Calculated properties

## Ba3Cu2Ag4 (space group C2/m), (010) surface, ending in Ba3Cu2Ag4 over Ba3Cu2Ag4
DFT-r2SCAN results
E_vac − EF: 2.8 eV

## MnIr5 (space group No. 10), (100) slab, top layer Ir, then Ir, Ir, Ir and Ir
DFT-r2SCAN results
E_vac − EF: 5.2 eV

## TiCrAs2 (space group P-3m1), (01-11) surface, ending in Cr over 2 As
DFT-r2SCAN results
E_vac − EF: 4.1 eV

## Ba8IrO2 (space group No. 12), (010) slab, top layer 2 Ba, then Ba4IrO2
r2SCAN+rVV10 results
E_vac − EF: 2.3 eV